Relaxed structures from a DFT study of Si on B's site at the As core of the 30° Shockley partial in BAs (F-43m)

They can include metastable forms and reference structures, such as a clean host or a free molecule. Learned potentials proposed many of the starting structures, and made any amorphous part.

The defect in the dipole's cell (As288B287Si, charge -1), relaxed in r2SCAN:
576
Lattice="18.0959 -16.6167 0.8433 17.1672 16.6167 -0.6945 0 0 13.5337" pbc="T T T"
As 10.566 7.961 -0.265
B 12.537 8.643 -0.167
B 24.263 8.65 -0.216
B 14.583 3.105 -0.058
As 14.532 5.178 -0.114
As 20.403 5.181 -0.093
B 16.487 5.865 -0.092
B 22.341 5.881 -0.139
As 16.467 7.937 -0.104
As 22.323 7.943 -0.148
B 18.421 8.623 -0.099
As 12.549 10.723 -0.145
As 18.424 10.692 -0.074
B 14.524 11.4 -0.082
B 20.375 11.375 -0.094
As 18.514 2.414 -0.021
B 20.448 3.112 -0.047
As 20.392 13.441 -0.036
As 14.568 13.474 -0.013
B 16.54 14.166 0.014
As 10.868 -0.383 0.123
As 16.673 -0.351 0.085
B 12.78 0.331 0.072
B 18.6 0.342 0.065
B 10.942 -2.456 0.23
B 22.657 -2.407 0.223
As 9.038 -3.207 0.349
As 24.712 -5.854 0.381
B 9.048 -5.253 0.377
As 26.687 -3.017 0.423
As 7.096 -5.919 0.493
B 26.684 -5.13 0.473
B 5.162 -2.501 0.636
B 28.706 -2.374 0.777
B 3.271 0.355 0.86
As 5.111 -0.423 0.972
As 34.755 -0.356 0.985
B 32.844 0.352 1.025
As 3.544 2.433 1.023
B 5.558 3.13 1.138
As 28.85 -0.295 1.158
As 5.598 5.204 1.183
B 29.114 3.185 1.297
As 29.141 5.233 1.322
B 7.593 5.858 1.327
B 25.254 5.918 1.44
As 25.243 7.967 1.445
B 9.572 8.664 1.393
As 9.652 2.371 1.504
As 27.181 2.523 1.486
As 11.572 5.174 1.498
As 23.325 5.197 1.539
As 13.521 7.946 1.542
As 21.438 2.423 1.644
B 11.611 3.094 1.566
B 23.362 3.13 1.582
As 17.474 5.175 1.61
B 13.535 5.868 1.559
B 19.42 5.866 1.599
As 19.399 7.933 1.588
B 15.485 8.63 1.585
B 21.345 8.623 1.557
As 15.494 10.705 1.611
As 21.344 10.685 1.578
B 17.456 11.392 1.629
As 7.958 -0.485 1.686
B 21.535 0.35 1.727
As 15.579 2.412 1.659
B 17.523 3.105 1.658
As 17.491 13.465 1.695
B 19.446 14.161 1.688
As 13.746 -0.357 1.789
As 19.605 -0.348 1.759
As 25.398 -0.294 1.752
B 9.828 0.309 1.77
B 15.679 0.341 1.762
As 15.788 -14.173 1.859
B 17.747 -13.474 1.853
As 17.798 -11.403 1.911
B 19.762 -10.713 1.933
B 15.868 -7.944 1.944
As 15.853 -5.876 1.929
B 17.8 -5.184 1.92
As 11.907 -3.132 1.93
As 17.755 -3.114 1.869
B 13.836 -2.429 1.873
B 19.699 -2.42 1.868
B 13.916 -10.697 1.958
As 13.922 -8.635 1.972
As 19.781 -8.638 1.953
B 21.746 -7.95 1.998
As 21.74 -5.872 1.975
B 11.946 -5.2 1.976
B 23.702 -5.173 2.037
As 23.669 -3.093 1.965
B 8.043 -2.502 2.041
B 25.62 -2.357 2.022
As 25.7 -8.659 2.144
B 10.024 -7.965 2.065
As 10.011 -5.909 2.062
As 27.68 -5.853 2.21
B 6.122 -5.253 2.217
B 27.166 0.571 2.174
As 6.132 -3.204 2.263
B 29.665 -5.192 2.379
As 29.704 -3.112 2.453
B 31.706 -2.441 2.531
As 2.337 -0.358 2.541
B 6.295 0.317 2.568
B 0.43 0.351 2.573
As 31.895 -0.355 2.703
B 30.021 0.348 2.779
As 6.54 2.387 2.821
As 30.079 2.451 2.928
B 28.17 5.928 3.03
B 8.576 3.027 3.104
B 26.209 3.289 3.137
As 8.58 5.137 3.066
As 26.209 5.293 3.129
As 10.556 7.952 3.121
B 10.557 5.854 3.154
B 22.346 5.876 3.244
As 22.325 7.938 3.235
B 12.53 8.638 3.219
B 24.27 8.63 3.169
As 12.543 10.723 3.242
As 12.621 2.4 3.302
As 24.328 2.46 3.277
B 14.575 3.101 3.326
B 20.454 3.108 3.334
As 14.528 5.175 3.27
As 20.406 5.178 3.289
B 16.484 5.865 3.292
As 16.467 7.937 3.28
B 18.422 8.626 3.284
As 18.428 10.697 3.309
B 14.519 11.399 3.306
B 20.381 11.387 3.289
As 20.412 13.46 3.348
B 18.616 0.342 3.442
B 24.363 0.369 3.389
As 18.519 2.414 3.36
As 14.559 13.474 3.379
B 16.531 14.167 3.406
As 18.695 -14.176 3.536
B 16.763 -2.423 3.546
As 10.782 -0.381 3.514
As 16.681 -0.351 3.459
As 22.48 -0.336 3.457
B 12.726 0.328 3.46
B 14.846 -13.465 3.578
B 20.677 -13.477 3.566
As 14.882 -11.396 3.629
As 20.734 -11.403 3.628
B 16.832 -10.707 3.612
As 16.845 -8.636 3.632
B 18.799 -7.947 3.639
As 18.787 -5.876 3.622
B 14.87 -5.187 3.617
B 20.741 -5.185 3.646
As 14.826 -3.119 3.568
As 20.698 -3.113 3.586
B 10.913 -2.448 3.619
B 22.644 -2.407 3.61
B 22.71 -10.715 3.7
As 11.004 -8.642 3.734
As 22.734 -8.635 3.71
B 12.946 -7.946 3.673
As 12.93 -5.883 3.658
B 24.71 -7.951 3.802
As 24.714 -5.854 3.765
B 9.028 -5.219 3.77
As 8.993 -3.148 3.751
As 26.702 -3.031 3.8
As 7.094 -5.931 3.88
B 26.69 -5.137 3.854
B 5.195 -2.472 4.004
B 27.226 0.566 3.997
B 28.733 -2.391 4.139
As 5.298 -0.385 4.195
B 3.378 0.341 4.221
As 34.726 -0.355 4.4
As 28.98 -0.318 4.419
B 32.811 0.352 4.442
As 3.551 2.428 4.404
B 5.551 3.115 4.492
B 29.134 3.193 4.644
As 5.597 5.191 4.557
As 27.213 2.515 4.716
As 29.147 5.236 4.689
B 7.585 5.854 4.71
As 25.243 7.963 4.849
B 9.567 8.662 4.778
As 9.621 2.347 4.888
B 11.594 3.079 4.947
As 11.561 5.162 4.881
As 23.322 5.197 4.931
B 13.529 5.861 4.942
B 25.253 5.916 4.853
As 13.518 7.94 4.924
B 21.344 8.621 4.939
As 25.524 -0.279 5.012
As 15.581 2.411 5.037
As 21.434 2.422 5.035
B 17.525 3.104 5.038
B 23.357 3.131 4.972
As 17.474 5.174 4.991
B 19.42 5.865 4.98
As 19.398 7.932 4.97
B 15.484 8.627 4.967
As 15.496 10.701 4.993
As 21.342 10.683 4.962
B 17.458 11.391 5.011
B 15.685 0.339 5.131
B 21.518 0.349 5.133
As 17.498 13.464 5.074
B 19.455 14.162 5.066
B 17.742 -13.472 5.244
B 13.838 -2.432 5.25
As 13.754 -0.36 5.152
As 19.597 -0.349 5.157
B 9.779 0.292 5.214
As 15.78 -14.173 5.251
As 17.795 -11.401 5.298
B 13.92 -10.695 5.335
B 19.76 -10.71 5.319
As 19.781 -8.635 5.338
B 15.87 -7.944 5.326
As 15.854 -5.877 5.31
B 17.8 -5.185 5.303
As 11.908 -3.137 5.303
As 17.755 -3.115 5.25
As 23.682 -3.081 5.344
B 19.698 -2.421 5.253
As 13.924 -8.634 5.352
B 10.026 -7.975 5.441
B 21.746 -7.944 5.384
As 10.016 -5.924 5.431
As 21.743 -5.866 5.36
B 11.948 -5.206 5.354
B 23.709 -5.166 5.419
B 25.645 -2.344 5.386
As 25.697 -8.662 5.528
B 8.043 -2.541 5.519
As 27.675 -5.853 5.597
B 6.117 -5.256 5.599
As 6.121 -3.205 5.651
B 29.657 -5.187 5.768
As 29.69 -3.102 5.849
B 31.685 -2.434 5.923
As 2.385 -0.359 5.891
B 0.474 0.349 5.934
B 6.234 0.326 5.894
As 8.047 -0.551 5.952
As 31.792 -0.341 6.118
B 29.847 0.384 6.202
As 6.527 2.388 6.188
As 30.029 2.466 6.319
As 8.576 5.134 6.449
B 28.179 5.903 6.408
B 8.569 3.026 6.486
B 26.27 3.116 6.509
As 26.245 5.198 6.505
B 10.555 5.85 6.537
As 10.555 7.948 6.503
B 22.34 5.876 6.627
As 22.322 7.937 6.618
B 12.53 8.634 6.6
B 24.262 8.637 6.55
As 12.545 10.718 6.622
B 24.512 0.381 6.738
As 12.632 2.398 6.679
As 18.516 2.413 6.742
As 24.349 2.441 6.652
B 14.582 3.103 6.706
B 20.448 3.11 6.718
As 14.531 5.175 6.652
As 20.402 5.178 6.672
B 16.486 5.865 6.674
As 16.467 7.937 6.663
B 18.422 8.624 6.667
As 18.426 10.695 6.692
B 14.521 11.397 6.684
B 20.378 11.383 6.673
As 20.403 13.455 6.732
As 16.681 -0.353 6.837
As 22.56 -0.337 6.818
B 12.795 0.327 6.837
B 18.605 0.341 6.823
As 14.565 13.472 6.754
B 16.537 14.166 6.78
As 18.705 -14.177 6.916
B 20.68 -13.479 6.946
As 14.83 -3.123 6.946
B 16.764 -2.425 6.926
As 10.884 -0.385 6.895
B 14.823 -13.47 6.966
As 14.872 -11.398 7.014
As 20.736 -11.406 7.009
B 16.827 -10.708 6.998
As 16.843 -8.637 7.016
B 18.799 -7.947 7.023
As 12.932 -5.893 7.037
As 18.788 -5.874 7.005
B 14.871 -5.192 6.998
B 20.744 -5.182 7.03
As 20.704 -3.108 6.968
B 10.936 -2.469 7.005
B 22.657 -2.407 6.99
B 22.713 -10.724 7.078
As 11.006 -8.662 7.111
As 22.735 -8.641 7.092
B 12.947 -7.956 7.053
As 24.711 -5.854 7.149
As 9.043 -3.268 7.136
B 24.709 -7.952 7.185
B 9.056 -5.297 7.155
B 26.683 -5.13 7.24
As 26.686 -3.017 7.19
As 7.095 -5.938 7.259
B 5.18 -2.474 7.379
B 28.705 -2.374 7.544
As 5.228 -0.372 7.53
B 3.336 0.345 7.612
As 34.752 -0.355 7.75
B 32.842 0.353 7.792
As 3.545 2.429 7.79
As 28.848 -0.295 7.926
B 5.552 3.106 7.874
As 5.597 5.185 7.939
B 29.113 3.185 8.063
As 29.14 5.233 8.087
B 7.585 5.851 8.094
B 25.254 5.911 8.207
As 25.245 7.957 8.211
B 9.568 8.66 8.159
As 9.651 2.355 8.265
As 27.18 2.523 8.254
B 11.615 3.086 8.328
B 23.361 3.128 8.348
As 11.569 5.166 8.262
As 23.324 5.194 8.306
B 13.534 5.865 8.324
As 13.519 7.943 8.308
B 21.345 8.618 8.323
As 21.342 10.678 8.343
As 15.588 2.412 8.42
As 21.437 2.421 8.411
B 17.528 3.105 8.421
As 17.476 5.175 8.375
B 19.421 5.865 8.364
As 19.399 7.931 8.354
B 15.484 8.629 8.35
As 15.493 10.704 8.377
B 17.456 11.391 8.395
B 19.446 14.159 8.449
As 13.799 -0.362 8.532
As 19.604 -0.349 8.523
As 25.396 -0.294 8.52
B 15.712 0.34 8.514
B 21.535 0.349 8.493
As 17.491 13.465 8.458
As 15.787 -14.173 8.627
B 17.747 -13.473 8.622
As 17.756 -3.114 8.633
B 13.856 -2.436 8.632
B 19.7 -2.42 8.634
B 9.912 0.306 8.58
As 17.797 -11.402 8.68
B 13.916 -10.698 8.724
B 19.761 -10.713 8.701
As 13.922 -8.636 8.738
As 19.78 -8.638 8.721
B 15.868 -7.944 8.71
As 15.854 -5.877 8.694
As 21.739 -5.871 8.744
B 11.959 -5.22 8.737
B 17.8 -5.185 8.686
As 11.932 -3.152 8.685
As 23.667 -3.092 8.733
B 10.037 -8.004 8.823
B 21.745 -7.95 8.766
As 10.036 -5.968 8.815
B 23.701 -5.172 8.805
B 8.077 -2.62 8.848
B 25.619 -2.357 8.789
As 8.095 -0.588 8.815
As 25.697 -8.664 8.911
B 27.164 0.57 8.942
As 27.678 -5.855 8.977
B 6.12 -5.266 8.976
As 6.127 -3.219 9.015
B 29.664 -5.193 9.145
As 29.703 -3.113 9.22
B 6.273 0.301 9.202
B 31.705 -2.441 9.297
As 2.36 -0.362 9.281
B 0.446 0.348 9.324
As 31.894 -0.355 9.469
B 30.02 0.35 9.547
As 6.554 2.368 9.561
As 30.078 2.453 9.696
As 8.584 5.131 9.829
B 28.172 5.921 9.801
B 8.59 3.019 9.867
B 26.208 3.288 9.905
As 26.209 5.291 9.897
B 10.561 5.852 9.919
As 10.557 7.951 9.886
B 24.269 8.622 9.935
As 24.327 2.459 10.045
As 14.536 5.179 10.035
B 22.346 5.873 10.011
As 16.468 7.937 10.046
As 22.325 7.934 10.001
B 12.531 8.638 9.985
B 18.422 8.624 10.05
As 12.543 10.723 10.008
As 12.648 2.403 10.061
As 18.52 2.414 10.127
B 14.591 3.108 10.089
B 20.454 3.108 10.101
As 20.406 5.177 10.056
B 16.489 5.867 10.057
As 18.426 10.693 10.074
B 14.519 11.399 10.072
B 20.377 11.378 10.053
As 20.403 13.445 10.106
As 14.56 13.475 10.144
As 16.69 -0.351 10.227
As 22.477 -0.336 10.225
B 12.845 0.333 10.201
B 18.62 0.342 10.21
B 24.361 0.369 10.157
B 16.533 14.166 10.169
As 18.7 -14.179 10.303
B 14.846 -13.464 10.345
B 20.683 -13.483 10.334
As 14.835 -3.121 10.334
B 16.769 -2.423 10.313
As 10.962 -0.38 10.253
As 14.88 -11.395 10.397
As 20.735 -11.409 10.395
B 16.831 -10.706 10.38
As 16.844 -8.636 10.4
B 12.949 -7.951 10.441
B 18.798 -7.947 10.407
As 12.936 -5.89 10.426
As 18.786 -5.875 10.39
B 14.874 -5.19 10.385
B 20.74 -5.185 10.414
As 20.696 -3.113 10.354
B 10.958 -2.473 10.374
B 22.642 -2.407 10.377
B 22.713 -10.728 10.46
As 11.009 -8.653 10.505
As 22.736 -8.643 10.476
As 24.714 -5.855 10.531
B 9.068 -5.322 10.519
As 9.068 -3.302 10.489
B 24.71 -7.952 10.567
As 7.1 -5.941 10.641
B 26.689 -5.137 10.62
As 26.701 -3.031 10.567
B 5.181 -2.501 10.737
B 27.225 0.566 10.766
B 28.733 -2.391 10.905
As 5.257 -0.423 10.866
B 3.363 0.332 10.978
As 34.735 -0.357 11.157
As 28.981 -0.318 11.186
B 32.817 0.351 11.204
As 3.56 2.417 11.175
B 5.572 3.089 11.253
As 5.606 5.182 11.319
B 29.133 3.193 11.414
As 27.212 2.515 11.484
As 29.147 5.238 11.462
B 7.595 5.855 11.474
B 9.571 8.664 11.544
As 8.253 -0.636 11.598
As 9.669 2.355 11.647
As 11.576 5.172 11.645
B 25.253 5.917 11.622
As 25.244 7.964 11.619
B 11.623 3.093 11.71
B 23.356 3.131 11.74
As 23.322 5.197 11.699
B 13.539 5.868 11.707
B 19.422 5.867 11.747
As 13.523 7.945 11.69
As 19.4 7.934 11.737
B 15.487 8.629 11.733
B 21.348 8.624 11.705
As 21.346 10.688 11.725
As 25.523 -0.279 11.779
As 15.587 2.413 11.807
As 21.433 2.422 11.804
B 17.528 3.106 11.806
As 17.476 5.176 11.758
As 15.497 10.702 11.759
B 17.459 11.389 11.777
As 17.497 13.462 11.84
B 19.455 14.153 11.83
As 13.781 -0.359 11.932
As 19.594 -0.349 11.929
B 9.985 0.299 11.911
B 15.702 0.341 11.908
B 21.516 0.35 11.903
As 15.781 -14.174 12.017
B 17.743 -13.475 12.01
As 17.754 -3.114 12.021
B 13.852 -2.433 12.019
B 19.697 -2.421 12.022
As 17.796 -11.402 12.064
B 13.919 -10.694 12.105
B 19.761 -10.712 12.085
As 13.924 -8.634 12.123
As 19.781 -8.636 12.104
B 15.869 -7.943 12.095
B 21.747 -7.948 12.149
As 15.853 -5.876 12.081
As 21.743 -5.868 12.126
B 11.955 -5.211 12.124
B 17.799 -5.184 12.072
As 11.927 -3.143 12.075
As 23.681 -3.081 12.11
B 10.032 -7.987 12.219
As 10.027 -5.943 12.212
B 23.708 -5.166 12.185
B 8.109 -2.591 12.175
B 25.645 -2.344 12.153
As 25.699 -8.661 12.292
As 27.676 -5.852 12.363
B 6.125 -5.241 12.364
As 6.139 -3.179 12.397
B 29.659 -5.186 12.534
As 29.691 -3.102 12.615
B 31.687 -2.433 12.689
As 2.381 -0.369 12.653
B 0.474 0.346 12.697
As 31.797 -0.342 12.882
Si 6.579 0.201 12.86
B 29.85 0.383 12.968
As 6.614 2.521 13.005
As 30.029 2.465 13.086
As 8.611 5.168 13.213
B 28.177 5.909 13.184
B 8.64 3.078 13.259
B 26.269 3.118 13.277
As 26.244 5.201 13.274
B 10.577 5.873 13.303
As 24.349 2.442 13.42
B 24.512 0.382 13.506
As 12.634 2.403 13.451
As 22.56 -0.337 13.586
As 18.708 -14.179 13.681
B 14.823 -13.471 13.732
B 20.684 -13.481 13.71
As 14.825 -3.119 13.723
As 20.703 -3.108 13.735
B 16.761 -2.423 13.699
As 14.872 -11.399 13.781
As 20.738 -11.407 13.774
B 16.827 -10.709 13.764
B 22.716 -10.729 13.843
As 16.843 -8.637 13.783
B 12.945 -7.951 13.826
B 18.799 -7.947 13.79
As 12.929 -5.887 13.813
As 18.788 -5.874 13.773
B 14.869 -5.189 13.771
B 20.744 -5.182 13.796
As 11.003 -8.654 13.893
As 22.737 -8.643 13.856
B 24.711 -7.952 13.95
